Calculations on the reaction SiH3CH3* → CH3* + SiH3* on Si-terminated PtSi(011) (axes b < a < c) precovered with 3.8 CH3 per nm² (slab area 1.58 × 10⁻¹⁴ cm² per cell) with r²SCAN+rVV10//rev-vdW-DF2 (remark: the same calculation in rev-vdW-DF2 missed its lab check on clean surfaces' barriers; it binds differently on the clean surface) yield an energy of the transition state less that on the clean surface, both relative to the gas of 0.07 eV.